Simulation summary

Task: estimate the PET-MAD-S 1.6 (machine-learned potential) result for cubic InNaRbKF6 (F-43m).
Answer: volume 16 Å³ per atom

Q: What does PET-OMAD-S (machine-learned potential) give for tetragonal ScLaSi (P4/nmm)?
A: The volume is 24 Å³ per atom.

Task: estimate the PBEsol result for monoclinic In2ZnTe2Se2 (C2).
Answer: volume 30 Å³ per atom

Task: estimate the HSE06 result for wurtzite MgSe (P6_3mc) (-3% equibiaxial strain in (10-10)).
Answer: volume 26 Å³ per atom

Task: estimate the MACE-MPA-0 (machine-learned potential) result for tetragonal Au2Pt4CdMg5 (I4/mmm) (at a pressure of 5 GPa).
Answer: volume 16 Å³ per atom

Q: What does r2SCAN give for monoclinic SnGeSi (C2/m) (-0.8% equibiaxial strain in (100))?
A: The volume is 25 Å³ per atom.

Task: estimate the SevenNet-l3i5+D3(BJ) (machine-learned potential) result for monoclinic InSbF6 (C2/m).
Answer: volume 18 Å³ per atom

Q: What does N12-SX give for tetragonal ordered HgTe0.5Se0.5 (P-4m2)?
A: The volume is 33 Å³ per atom.

Q: What does CHGNet 0.3.0 (machine-learned potential) give for rhombohedral AlVO3 (R-3)?
A: The volume is 10 Å³ per atom.

Q: What does PBEsol give for orthorhombic Cd3CaO4 (Pmmm)?
A: The volume is 13 Å³ per atom.

Q: What does PBEsol give for tetragonal CdTa8 (I4/mmm)?
A: The volume is 18 Å³ per atom.

Q: What does r2SCAN give for trigonal Zn2CdMg3S6 (P3m1)?
A: The volume is 22 Å³ per atom.